Relaxed structures from a DFT study of these cases:
- an O vacancy with added Cl near the interface of Al2SiO5 on GaN(0001)
- an O vacancy near the interface of Al2SiO5 on GaN(0001)

They can include metastable forms and reference structures, such as a clean host or a free molecule. Learned potentials proposed many of the starting structures, and made any amorphous part.

A periodic cell (Al30ClGa75H4N75O75Si15, charge +1), relaxed in HSE06:
275
Lattice="11.4785 0 0 -0.4415 11.47 0 0.5053 -0.5656 23.5528" pbc="T T T"
N 3.577 0.932 0.041
N 0.463 1.673 0.076
N 2.694 3.971 0.098
N 8.067 5.558 0.086
N 10.275 7.854 0.072
N 7.23 8.61 0.06
N 0.985 10.144 0.053
N 9.371 10.879 0.086
Ga 8.449 0.732 0.498
Ga 5.374 1.501 0.499
Ga 3.63 7.54 0.549
Ga 7.566 3.739 0.555
Ga 4.505 4.522 0.585
Ga 1.417 5.306 0.64
Ga 9.865 6.014 0.623
Ga 6.688 6.83 0.635
Ga 5.843 9.84 0.574
Ga 2.805 10.566 0.607
Ga 2.237 2.201 0.701
Ga 10.678 3.01 0.657
Ga 0.579 8.337 0.663
Ga 8.93 9.089 0.732
Ga -0.343 11.387 0.725
N 8.457 0.691 2.482
N 5.385 1.448 2.482
N 7.586 3.74 2.523
N 3.605 7.562 2.541
N 5.835 9.88 2.536
N 2.28 2.195 2.623
N 10.676 2.981 2.602
N 4.501 4.498 2.557
N 1.417 5.297 2.59
N 9.813 6.04 2.579
N 6.712 6.81 2.591
N 0.551 8.333 2.595
N 8.936 9.101 2.647
N 2.745 10.618 2.565
N -0.358 11.38 2.642
Ga 6.702 0.187 3.167
Ga 3.631 0.926 3.197
Ga 8.896 2.468 3.178
Ga 5.822 3.228 3.167
Ga 2.74 3.999 3.197
Ga 11.131 4.768 3.217
Ga 8.034 5.524 3.186
Ga 4.934 6.288 3.172
Ga 1.873 7.063 3.238
Ga 10.263 7.817 3.235
Ga 7.144 8.594 3.208
Ga 4.068 9.339 3.181
Ga 0.99 10.115 3.239
Ga 9.337 10.9 3.225
Ga 0.515 1.702 3.252
N 6.702 0.175 5.13
N 8.905 2.459 5.14
N 5.817 3.225 5.132
N 8.032 5.517 5.149
N 4.931 6.285 5.132
N 4.055 9.344 5.148
N 3.613 0.925 5.157
N 0.52 1.692 5.199
N 2.727 3.986 5.158
N 11.127 4.755 5.165
N 1.855 7.058 5.186
N 10.254 7.824 5.182
N 7.141 8.589 5.162
N 0.97 10.116 5.187
N 9.348 10.888 5.172
Ga 11.557 -0.094 5.824
Ga 8.461 0.682 5.787
Ga 5.373 1.443 5.768
Ga 2.294 2.204 5.804
Ga 10.67 2.974 5.782
Ga 7.581 3.732 5.771
Ga 4.492 4.508 5.766
Ga 1.415 5.267 5.793
Ga 9.803 6.033 5.774
Ga 6.691 6.794 5.759
Ga 3.629 7.559 5.796
Ga 0.541 8.337 5.826
Ga 8.911 9.095 5.788
Ga 5.812 9.861 5.786
Ga 2.737 10.612 5.813
N 8.465 0.672 7.741
N 5.354 1.437 7.719
N 10.673 2.97 7.739
N 7.577 3.723 7.743
N 4.477 4.508 7.724
N 1.41 5.265 7.745
N 9.812 6.033 7.722
N 6.682 6.787 7.713
N 3.63 7.545 7.748
N 8.914 9.086 7.743
N 5.803 9.856 7.747
N 11.545 -0.104 7.794
N 2.281 2.195 7.778
N 0.55 8.347 7.784
N 2.722 10.602 7.781
Ga 6.688 0.181 8.344
Ga 5.775 3.222 8.326
Ga 8.032 5.541 8.294
Ga 7.14 8.566 8.341
Ga 3.609 0.908 8.397
Ga 0.499 1.688 8.382
Ga 8.92 2.446 8.354
Ga 2.726 3.995 8.38
Ga 11.127 4.753 8.354
Ga 4.934 6.27 8.406
Ga 1.871 7.046 8.384
Ga 10.255 7.82 8.357
Ga 4.041 9.314 8.412
Ga 9.326 10.861 8.411
Ga 0.967 10.128 8.465
N 8.053 5.544 10.237
N 6.669 0.201 10.287
N 8.923 2.453 10.336
N 5.756 3.222 10.279
N 11.135 4.747 10.318
N 1.88 7.037 10.321
N 10.285 7.808 10.3
N 7.134 8.547 10.276
N 3.594 0.901 10.37
N 0.466 1.686 10.354
N 2.711 3.989 10.353
N 4.942 6.236 10.387
N 4.036 9.279 10.371
N 9.279 10.862 10.389
N 0.95 10.16 10.491
Ga 7.557 3.756 10.682
Ga 9.814 6.04 10.848
Ga 5.818 9.842 10.839
Ga 5.353 1.442 10.931
Ga 2.248 2.191 10.871
Ga 1.411 5.286 10.95
Ga 6.712 6.778 10.924
Ga 0.564 8.308 10.936
Ga 11.455 -0.071 11.028
Ga 8.396 0.689 10.976
Ga 10.67 2.998 10.971
Ga 4.465 4.479 11.027
Ga 8.89 9.024 10.982
Ga 3.621 7.503 11.109
Ga 2.788 10.58 11.105
H 9.016 8.767 12.485
O 6.006 10.119 12.596
O 2.152 2.099 12.739
O 9.855 5.797 12.739
O 0.978 8.157 12.743
O 5.29 1.61 12.835
Cl 7.362 3.801 12.85
O 6.959 6.639 12.755
O 11.035 0.383 12.899
O 8.213 0.869 12.883
O 11.043 3.176 12.889
O 4.134 4.108 12.911
O 1.204 5.427 12.859
O 3.581 7.067 12.895
O 3.299 10.474 12.879
Al 0.549 1.791 13.521
Al 11.156 4.843 13.498
Al 3.751 2.241 13.604
Al 8.341 5.796 13.653
Al 6.739 1.3 13.818
Al 2.165 6.634 13.783
Al 9.51 0.138 13.901
Si 6.45 9.961 14.078
O 8.107 10.043 14.103
Si 0.57 8.788 14.168
Si 4.273 4.739 14.434
Al 6.298 7.093 14.372
O 10.507 8.883 14.427
O 1.345 10.164 14.447
Si 2.848 10.807 14.369
O 3.343 0.906 14.664
O 5.541 5.607 14.807
O 8.091 7.174 14.796
O 5.872 8.684 14.827
O 6.409 -0.175 14.93
O 8.759 4.639 14.915
Al 8.906 8.706 14.983
O 7.095 2.376 15.088
O 4.081 3.236 15.135
O 2.959 5.497 15.094
O 1.16 7.514 15.068
O 0.708 1.721 15.197
O 11.226 5.24 15.282
O 9.635 0.755 15.471
O 3.603 10.327 15.815
Si 9.8 4.787 16.062
Al 0.142 6.755 16.459
O 8.823 9.404 16.503
Al 5.624 -0.341 16.614
Al 1.104 0.854 16.575
Si 6.687 2.468 16.599
O 5.326 1.521 16.81
Al 3.63 2.429 16.769
O 10.112 3.372 16.837
O 0.817 10.607 16.866
Al 9.508 1.405 17.02
O 1.8 3.51 16.96
Al 2.81 5.058 16.972
O 9.761 6.138 16.995
O 6.599 3.919 17.218
O 2.717 1.003 17.321
O 1.503 6.189 17.431
O 11.213 8.175 17.38
Al 2.688 10.66 17.384
O 7.788 1.644 17.539
Al 0.253 3.252 17.687
O 3.92 6.618 17.683
O 6.746 6.774 17.708
O 6.562 10.209 17.667
O 4.026 3.899 17.759
O 11.326 1.407 17.87
Si 8.179 9.785 17.872
Si 0.431 9.451 17.957
O 2.062 9.077 18.183
O 4.247 10.827 18.181
O 9.352 -0.202 18.317
Al 8.449 6.756 18.255
Si 5.358 6.914 18.499
Al 2.45 7.343 18.458
Al 5.576 4.102 18.615
O 8.4 8.484 18.817
O 11.316 4.121 19.123
O 5.026 8.338 19.199
Al 5.472 10.088 19.192
O 11.259 10.227 19.175
Al 10.782 0.19 19.27
O 8.842 5.325 19.277
Al 7.553 1.73 19.405
O 9.174 2.561 19.453
O 5.406 5.616 19.543
O 6.207 2.82 19.636
Si 9.779 4.103 19.66
O 7.084 0.069 19.957
O 2.075 6.972 20.052
O 10.701 0.927 20.915
O 5.34 10.022 21.067
O 1.736 -0.366 21.315
O 7.666 1.976 21.338
O 1.424 2.583 21.329
O 10.147 3.825 21.283
O 2.327 4.741 21.326
O 9.386 7.32 21.306
O 4.61 2.633 21.412
O 6.342 7.514 21.362
O 2.919 9.046 21.383
O 8.028 9.857 21.353
Al 9.444 2.159 21.542
Si 6.239 2.943 21.52
O 6.684 4.487 21.5
Al 5.663 5.891 21.52
O 0.294 6.042 21.484
Si 2.413 6.371 21.503
O 4.049 6.698 21.504
O 0.226 8.659 21.462
Si 6.74 10.796 21.482
Al 0.472 4.248 21.612
Al 4.6 8.455 21.578
Al 7.922 8.144 21.718
Al 0.841 1.007 21.778
Al 3.054 3.221 21.806
Si 1.512 9.6 21.833
Si 10.87 7.327 21.87
H 4.027 0.365 22.576
H 8.531 5.006 22.621
H 9.883 10.233 22.622
N 7.166 -0.338 23.254
N 9.46 1.942 23.435
N 6.313 2.695 23.418
N 2.312 6.533 23.378
N 11.687 4.18 23.535
N 5.468 5.724 23.538
N 4.621 8.749 23.518
